Simulation summary

ZrTi2O5 [Cmc21]
functional: r2SCAN+U
net moment: 0.0 μB per atom

Rh3CoO6 [R3m]
functional: r2SCAN+U
remark: the magnetic order is undecided
largest atomic moment: 2.48 μB
magnetisation: 0.00 T
size of the spin polarisation at Fermi level: 78 %
lead of parallel spins over the best other order: -6 meV per magnetic atom

Hf2Ca3Ge [P4/nmm]
functional: r²SCAN
energy of formation: -0.1 eV per atom

NiTiGe(2 1 0) slab [Pnma], spin-paired calculation
functional: r²SCAN
surface energy: 1.9 J/m²

Al3NiMn4Ti2 [R-3m]
functional: GGA-PBEsol
bulk modulus: 175 GPa

FeP2O7 [P21]
functional: r2SCAN+U
density: 2.81 g/cm³
energy above competing phases: 96 meV/atom

Nd2PdPb [C2/c]
functional: r²SCAN
energy of formation: -0.8 eV per atom

Sn2FeZr [Cmcm]
functional: r²SCAN
calculated band gap: 0.0 eV

Ti4C [Cmce]
functional: r²SCAN
energy of formation: -0.4 eV per atom

Mo2Te3 [C2/c]
functional: r2SCAN+rVV10
net moment: 0.0 μB per atom

(O2)Al2F8 [P-1]
functional: r2SCAN+rVV10
volume: 12 Å³ per atom

BeGeW2Te6 [Cmmm]
functional: r2SCAN+rVV10
density: 7.61 g/cm³
energy above competing phases: 252 meV/atom
cohesive energy: 3.90 eV/atom
states at Fermi level: 0.56 per eV per atom

Mg3SbP [Ibca]
functional: r2SCAN+rVV10
energy of formation: -0.6 eV per atom

Re6MnB3 [P63mc]
functional: r²SCAN
shear modulus: 168 GPa
Young's modulus: 433 GPa

LiGaAl2As2Se2 [Pmc21]
functional: r²SCAN
shear modulus: 28 GPa
Young's modulus: 70 GPa

Co2NaF6 [P312]
functional: r2SCAN+U
energy of formation: -2.4 eV per atom

AlGeTe [R-3m]
functional: G0W0 from r2SCAN (with r2SCAN's spin-orbit coupling added)
calculated least direct gap by G0W0 with spin-orbit coupling: 1.32 eV
calculated excess of the least direct gap over the band gap by G0W0 with spin-orbit coupling: 0.00 eV

Fr2Te [Fm-3m]
functional: r²SCAN
volume: 63 Å³ per atom

NbFeGe [Pnma]
functional: r²SCAN
largest atomic moment: 2.62 μB
magnetisation: 0.00 T
size of the spin polarisation at Fermi level: 0.00 %
lead of parallel spins over the best other order: -37 meV per magnetic atom

Cd2CaCl6 [P-31m]
functional: diffusion Monte Carlo on cohesion (with LDA's fixed nodes)
cohesive energy by diffusion Monte Carlo: 3.07 eV per atom

Fe4CoB3 [I4/mcm]
functional: GGA-PBEsol
volume: 8 Å³ per atom

MnTiSc3P5 [P3m1]
functional: r2SCAN+rVV10
remark: the magnetic order is undecided
largest atomic moment: 3.46 μB
magnetisation: 0.00 T
size of the spin polarisation at Fermi level: 0.00 %
lead of parallel spins over the best other order: -4 meV per magnetic atom

Mn2F3 [F-43m]
functional: HSE
net moment: 0.0 μB per atom

ZnRe3Zr2(0001) slab [P63/mmc]
functional: r²SCAN
work function: 3.6 eV